Simulation summary

Formula; Symmetry; System; Functional; Remark; Result
wurtzite-structure Zn0.67Mg0.33O with 8.33% of its cation sites occupied by Be; -; zero stress, single Zn28Mg16Be4O48 SQS, homogeneous polarization switching via the nonpolar h-BN-like phase; r²SCAN; "the same calculation in r2SCAN+rVV10 missed its lab check; real films switch at far lower fields"; "forward-switching intrinsic Ec, from the steepest gradient of the energy–polarization path 14.8 MV/cm; intrinsic coercive field for backward switching, from the steepest slope of the energy path 15.3 MV/cm"
Gd/Ti co-doped o-HfO2 (nonpolar Pbcn, 12.5 cation% Gd, 6.25 cation% Ti, 3.12% of O sites vacant for charge compensation); -; unstressed, disorder represented by a single Hf26Gd4Ti2O62 quasirandom cell; r2SCAN+rVV10; -; "effective coordination number around O 2.8; average bond length of O 2.074 Å"
gas-phase dissociative ionization e⁻ + PtMe(cod) → Pt(cod)⁺ + CH3 + 2 e⁻; -; cod: 1,5-cyclooctadiene; B2GP-PLYP-D3(BJ)//ωB97X-D3(BJ); not checked against measurements; thermochemical reaction threshold ΔE(0 K) 8.64 eV
amorphous Si3N4 slab with NH2 and NH densities of 4.3 and 4.3 nm⁻² bearing the N-WCl4* species left when WCl5 reacts with N-H* and gives off HCl; -; reaction WCl4* + H2 → WHCl3* + HCl, simulation cell cross-section 1.16 nm²; r2SCAN+rVV10; "one patch of a glass that a learned potential made; the slab has a lower form"; "dTS(W–H) of the bond formed in the reaction 1.92 Å; interatomic H–H distance at the TS for a bond that breaks 0.87 Å; dTS(W–Cl) of the bond cleaved in the reaction 3.26 Å; minimum possible magnitude of the transition state's imaginary frequency 263 1/cm; zero-point energy of the transition state less that of the separated reactants 0.12 eV"
amorphous InGaZnO4 of low density (5.24 g/cm³); -; "In atom (bonded to 6 O; 2.86 Å from the defect) at interstitial H (charge +1; as a hydroxyl; nearest metals Zn at 2.6 Å, Zn at 2.6 Å, In at 2.8 Å, In at 2.9 Å and Ga at 3.2 Å)"; r²SCAN; "not checked against measurements; a learned potential made the glass; without the cell's charged background, about 0.2 eV higher per unit of positive charge; with the core hole its sign may differ"; "initial-state indium 1s core-electron binding energy minus its mean value in the film without defects -0.43 eV; initial-state contribution to the In 1s binding energy shift, referenced to the same atom with no defect present -0.09 eV"
cubic copper; Fm-3m, No. 225; O adatom on the (111) surface, non-reconstructed (332) vicinal, 11.7 Å terraces between close-packed type-B steps with triangular microfacets, O binding to 2 Cu on the step edge and 1 at the step bottom, O–O spacing 7.6 Å along the step; GGA-PBEsol; "not checked against measurements; on a coarse k-mesh; may be a saddle"; energy above the most favorable binding site at the step 0.27 eV
cubic cobalt disilicide; Fm-3m, No. 225; substrate-free layer, 1.24 nm thick, parallel to the (100) plane, 9-atomic-layer slab, Si termination on both surfaces, ordered N overlayer adsorbed on the upper one at a coverage of 7.1 atoms/nm²; r²SCAN; not checked against measurements; surface binding energy per adsorbed N atom with respect to ½ N2 (negative if favourable, not ZPE-corrected) -1.01 eV
polar o-Hf0.25Zr0.75O2 with 6.25% of the cations replaced by Ce; -; unstressed, disorder represented by a single Zr23Hf7Ce2O64 quasirandom cell; r²SCAN; -; "a-axis length 5.296 Å; cell parameter b 5.089 Å; c 5.116 Å"
regular Si-O bond near the interface of SiO2 on Si(001); -; 0.7 Å into the amorphous SiO2 from interface 1, total charge 0, reaction: among the atoms of Si-O + H2O, a step that breaks O-H and forms Si-O and O-H; HISS; "one path at one site in one model; a more direct path may be much lower; not checked against measurements"; Ea,rev 0.38 eV
gas-phase DEA reaction C2F5I + e⁻ → C2F5⁻ + I; -; parent molecule: pentafluoroiodoethane; B2GP-PLYP-D3(BJ)//ωB97X-D3(BJ); not checked against measurements; thermochemical reaction threshold ΔE(0 K) 0.34 eV
α-cristobalite SiO2(101) slab with single (Q3) silanols at a coverage of 4.9 nm⁻²; -; "N atom (in C6H19BHfN3O2; bonded to 2 C and Hf; one of 3 alike) of the adsorbed product of the step B-O-H* + Hf(NMe2)4 → B-O-Hf(NMe2)3* + HNMe2 (earlier: BCl3 binds at O-H and loses Cl as HCl, then H2O replaces the grafted group's Cl with OH, releasing HCl (twice)), adsorption density 0.61 nm⁻²"; r2SCAN ΔSCF on r2SCAN+rVV10 geometries; "not checked against measurements; the product may have lower forms"; "N 1s binding energy minus that of N bonded to 2 C and one Hf in Hf(NMe2)4 gas -0.03 eV; initial-state contribution to the N 1s core-level shift relative to N bonded to 2 C and Hf in gas-phase Hf(NMe2)4 0.47 eV; N 1s binding-energy shift due to final-state effects, relative to nitrogen bonded to 2 C and Hf in gaseous tetrakis(dimethylamido)hafnium -0.50 eV"
4H-silicon carbide; -; K_Si, 2a site, CN = 4 (C), d_avg = 1.88 Å; r2SCAN with HSE06 band edges; the host's gap may be too narrow; "(0/+) level relative to the valence band maximum 1.27 eV; donor ionization energy (0/+) 1.87 eV; acceptor ionization energy (−/0) 1.81 eV; (−/0) level's depth below the conduction band minimum 1.33 eV; (2−/−) level relative to the valence band maximum 2.27 eV; (2−/−) level's depth below the conduction band minimum 0.87 eV"
gas-phase dissociative ionization e⁻ + SiMe3(CF3) → SiMe2(CF3) + CH3⁺ + 2 e⁻; -; -; ωB97M-V//ωB97X-D3(BJ); not checked against measurements; thermochemical reaction threshold ΔE(0 K) 13.83 eV
amorphous In-Ga mixed oxide with a molar In-to-Ga ratio of 1:1; -; "H atom (nearest O at 0.968 and 2.16 Å; its O has Ga at 2.15 Å (which has 5 O), Ga at 2.17 Å (5 O), In at 2.31 Å (5 O)) at interstitial H (charge 0; as a hydroxyl; nearest metals Ga at 2.4 Å, Ga at 2.6 Å, In at 2.7 Å, In at 2.8 Å and Ga at 2.8 Å)"; HSE06 on r2SCAN geometries; "not checked against measurements; a learned potential made the glass; this form is never the stable one in HSE06"; "isotropic hyperfine coupling a_iso(¹H) -6.3 MHz; principal value of A(¹H) with the smallest magnitude 0.7 MHz; principal ¹H hyperfine coupling constant of intermediate magnitude -4.1 MHz; largest-magnitude eigenvalue of the ¹H hyperfine matrix -15.5 MHz"
MoO2Cl2 on clean GaN(10-10); -; molecularly adsorbed at 1.01 per nm²; HSE06-D3//r2SCAN+rVV10; "not checked against measurements; partly dissociated, with a bond stretched by over 18%; at best metastable, as a reacted form is lower in r2SCAN+rVV10"; adsorption energy (negative if bound) -3.33 eV
one H sitting in an O vacancy of amorphous In-Zn oxide having In:Zn = 5:1; -; In–H–In bridge in charge state +1, bonds of 1.88 and 1.94 Å, min. H···O separation 2.64 Å; r²SCAN; "a learned potential made the glass; this method's wavenumbers just missed their lab check"; "highest-frequency H vibrational mode (harmonic) 1528 1/cm; net Bader charge of H -0.48 e"